Computed values

| crystal | symmetry | case | functional | remark | result |
|---|---|---|---|---|---|
| WTaS3Se | No. 156 | Ta_i^0, 24-atom cell | r2SCAN+D3(BJ) | - | mean density of states in a window of roughly ±0.4 eV centred on E_F 0.301 states/eV per atom |
| La-Sn-Pb compound LaSnPb2 | No. 123 | - | revPBE | - | mean density of states in a window of roughly ±0.4 eV centred on E_F 0.623 states/eV per atom |
| Si3GeSn2 | No. 156 | Ge_Si^0 (next to 3 Si and 1 Sn), 24-atom cell | vdW-DF-cx | doubtful | mean density of states in a window of roughly ±0.4 eV centred on E_F 0.215 states/eV per atom |
| lithium silver phosphide (Li2AgP) | No. 194 | - | DFT-LDA | - | mean density of states in a window of roughly ±0.4 eV centred on E_F 0.068 states/eV per atom |
| ordered TiGe0.5Si1.5 | No. 3 | Nb_Ti (next to 2 Ge and 8 Si), 25% Nb | r2SCAN meta-GGA | - | mean density of states in a window of roughly ±0.4 eV centred on E_F 0.276 states/eV per atom |
| ThSbSe | No. 129 | - | r2SCAN meta-GGA | - | mean density of states in a window of roughly ±0.4 eV centred on E_F 0.488 states/eV per atom |
| ZrTaNb2N4 | P3m1 | Ti substituting for Ta, 1 in 4 | r2SCAN meta-GGA | - | mean density of states in a window of roughly ±0.4 eV centred on E_F 0.258 states/eV per atom |
| BeGePAs | R3m | S substituting for As, 25% S | PBE+D3 | - | mean density of states in a window of roughly ±0.4 eV centred on E_F 0.147 states/eV per atom |
| platinum nickel silicide (Pt3Ni5Si8) | No. 8 | V_Ni^0 (site 4 of 4), 32-atom cell | optB88-vdW | - | mean density of states in a window of roughly ±0.4 eV centred on E_F 0.300 states/eV per atom |
| bcc iron | - | Mo_Fe, 1 in 32 | DFT (PBE) | doubtful | mean density of states in a window of roughly ±0.4 eV centred on E_F 0.831 states/eV per atom; spin polarization around the Fermi energy 18.96 %; net spin magnetization integrated over the cell 69.11 μB; largest atomic spin magnetic moment 2.502 μB |
| iridium oxide | No. 136 | F_O, 1 in 16 | DFT (PBE) | doubtful: the average over energy may be far from the value at the Fermi level itself, and can even change the other way | mean density of states in a window of roughly ±0.4 eV centred on E_F 0.486 states/eV per atom |
| Mn-Co-Ni compound Mn3Co2Ni7 | No. 10 | V_Ni^0 (site 2 of 5), 24-atom cell | DFT (PBEsol) | - | mean density of states in a window of roughly ±0.4 eV centred on E_F 1.377 states/eV per atom; spin polarization around the Fermi energy 15.30 %; net spin magnetization integrated over the cell 26.58 μB; largest atomic spin magnetic moment 2.807 μB |
| ordered Ga0.5In0.5P | No. 12 | Se_P, 1 in 18 | DFT-LDA | - | mean density of states in a window of roughly ±0.4 eV centred on E_F 0.447 states/eV per atom |
| MoN | P63/mmc | Nb substituting for Mo (site 1 of 2), 1 in 16 | r2SCAN+SOC | - | mean density of states in a window of roughly ±0.4 eV centred on E_F 0.345 states/eV per atom |
| LaPt5 | P6/mmm | Ba substituting for La, 16.7% Ba | LAK | - | mean density of states in a window of roughly ±0.4 eV centred on E_F 0.601 states/eV per atom |
| InAlAs2 | P-3m1 | Be substituting for Al, 1 in 9 | DFT (PBEsol) | doubtful | mean density of states in a window of roughly ±0.4 eV centred on E_F 0.406 states/eV per atom |